DFT results

Task: estimate the HSE06 ΔSCF on r2SCAN+rVV10 geometries result for a C atom (bonded to O and 3 C; one of 4 alike) of intact adsorbed Hf(OtBu)4 on amorphous Al2O3 with a surface OH density of 7.2 nm⁻² (surface coverage 0.45 nm⁻²) (remark: its lab check passed, but had no case like this; one small patch, and a learned potential made the glass; the surface is metastable, as it has a lower form; partly dissociated, with a bond stretched by over 18%; a bond of the surface opens).
Answer: E_B(C 1s) (adsorbate-free surface E_vac = 0, calibrated to one experimental line) 291.44 eV

Q: What does LDA on PBEsol geometries give for a-Ta36Ti24N40 (melted and then quenched) (remark: one sample is partly crystalline; a learned potential made the glass)?
A: The DOS(E_F) is 0.47 states/(eV atom).

Q: What does r2SCAN give for Ru on an interfacial Si site (coincidence interface, Si-terminated CoSi2(111) / Ta-terminated WC-type TaN(0001)) (solute occupying the most open Si site, one per 0.86 nm², surface cells matched 7:12, rotated by 10.9°, TaN strained -2.2% and -2.2%) (remark: not checked against measurements; an idealized interface, with no sites tried inside the TaN; may depend strongly on the coverage)?
A: The segregation energy relative to a substitutional site in bulk CoSi2 (negative = favorable segregation) is 0.59 eV.

Task: estimate the HSE06 on r2SCAN geometries result for a Zn atom (bonded to 4 O; 4.00 Å from the defect) at interstitial H (charge +1; as a hydroxyl; nearest metals Zn at 2.4 Å, Ga at 2.4 Å, Ga at 2.5 Å, Zn at 2.6 Å and Ga at 2.7 Å) in amorphous Ga-Zn-O with Ga:Zn = 2:1 (remark: such values missed their lab check; a learned potential made the glass).
Answer: ⁶⁷Zn NQCC (C_Q) 17.6 MHz